First-principles data

crystal, case, method, remark, result
Si-terminated C49-TiSi2(021) slab (cell edges a < c < b) with adsorbed SiFI3, -, r2SCAN+rVV10//rev-vdW-DF2, "the same calculation in rev-vdW-DF2 missed its lab check; some starts fell apart, so it may be short-lived", "adsorption energy (negative if bound) -0.58 eV; formation energy (against HF(g), SiH4(g), HI(g) and H2(g)) -3.90 eV"
clean NiSi(010) slab (Miller indices referred to the Pnma cell with b shortest), "surface Si atom (bonded to 4 Ni and Si, and to C of the adsorbate; 0.2 Å above the adsorbate-free surface's top heavy atom) beside reacted AlMe2(OiPr) (split into C4H10AlO (on Ni and Si) and CH3 (on Si)), at a coverage of 0.44/nm²", r2SCAN+rVV10, "the thin slab distorts; the surface is metastable, as it has a lower form; other products may be lower", shortest bond length Si-Ni 2.23 Å; longest bond length Si-Ni 2.49 Å; bond length Si-Si 2.50 Å; bond length Si-C (to the adsorbate) 1.89 Å
"Si(100)-(2×1) with two Cl per dimer, one on each dimer atom", "reaction aniline → NHPh* + H* (by N-H scission, opening one of the surface's Si-Si bonds), slab cell with a surface area of 1.18 nm²", optB88-vdW//r2SCAN+rVV10, not checked against measurements, "reaction energy (from the separated reactants to the adsorbed products, with the surface annealed) 0.02 eV"
amorphous In-Ga-Zn-O (In:Ga:Zn = 1:2:1), "Ga atom (neighbours O at 1.84, 1.85 and 1.91 Å; nearest metal Zn at 2.71 Å; 1.87 Å from the defect) with the most spin in its sphere at an O vacancy (charge +1; the missing O was bonded to 2 In and 1 Ga; nearest metals Ga at 1.9 Å, In at 2.2 Å, In at 2.3 Å, Zn at 2.9 Å and In at 3.7 Å)", HSE06 on r2SCAN geometries, a learned potential made the glass; this form is never the stable one in HSE06, net s spin on the atom (in its PAW sphere) 0.086 electrons; net p spin on the atom (in its PAW sphere) 0.089 electrons; net d spin on the atom (in its PAW sphere) 0.008 electrons
"Sr–Xe pair (neutral atoms, isolated)", "lowest electronic state found, relative to the separated-atom limit", scalar-relativistic CCSD(T), not checked against measurements, interaction energy (0.9 Å apart) 406.3 eV; interaction energy (1 Å apart) 275.6 eV; interaction energy (1.1 Å apart) 193.3 eV; interaction energy (1.2 Å apart) 137.9 eV; interaction energy (1.3 Å apart) 99.24 eV; interaction energy (1.4 Å apart) 72.77 eV
amorphous In-Ga-Zn-O (In:Ga:Zn = 1:3:6), "Ga atom (neighbours O at 1.83, 1.86, 1.88 and 1.90 Å; nearest metal Zn at 2.94 Å; 4.5 Å from the defect) at an O vacancy (charge +1; the missing O was bonded to 4 Zn; nearest metals Zn at 1.9 Å, Zn at 2.0 Å, Zn at 2.8 Å, Zn at 2.9 Å and Zn at 3.2 Å)", DFT-r2SCAN, not checked against measurements; a learned potential made the glass; this method's Ga and In couplings were 30 to 70% too small in two measured radicals; the isotropic part lacks core polarization; this form is never the stable one in HSE06, isotropic ⁶⁹Ga hyperfine coupling 44.1 MHz; principal ⁶⁹Ga hyperfine value (smallest in size) 42.7 MHz; principal ⁶⁹Ga hyperfine value (middle in size) 43.1 MHz; principal ⁶⁹Ga hyperfine value (largest in size) 46.4 MHz
underdense amorphous InGaZnO4 of density 5.24 g/cm³, "H atom (neighbours Ga at 1.55 Å (which has 3 O); nearest O at 2.70 and 2.79 Å) at an O vacancy holding two H (charge 0; as two H on metals; the missing O was bonded to 2 Ga and 1 Zn; nearest metals Ga at 1.9 Å, Zn at 2.1 Å, Ga at 2.2 Å, In at 3.4 Å and Ga at 3.7 Å)", DFT-r2SCAN, "such values missed their lab check, which had only other elements; a learned potential made the glass", quadrupole coupling C_Q of ²H 0.075 MHz; field-gradient asymmetry η 0.03
Al-terminated γ-TiAl(110) surface reaction Ti(CH3)Cl3* + Al(CH3CH(CH2)CH3)3* → Ti(CH3)Cl2* + Al(CH3CH(CH2)CH3)3Cl*, -, harmonic transition-state theory on rev-vdW-DF2, "this method missed its lab check on barriers; the saddle is only one stage's, and another may be higher; DFT didn't follow the whole path", "log10 of the forward rate constant in s⁻¹ (200 °C, per site at unit coverages) 9.3; log10 of the forward rate constant in s⁻¹ (300 °C, per site at unit coverages) 10.3; log10 of the forward rate constant in s⁻¹ (400 °C, per site at unit coverages) 10.9; log10 of the backward rate constant in s⁻¹ (300 °C, per site at unit coverages) 11.2"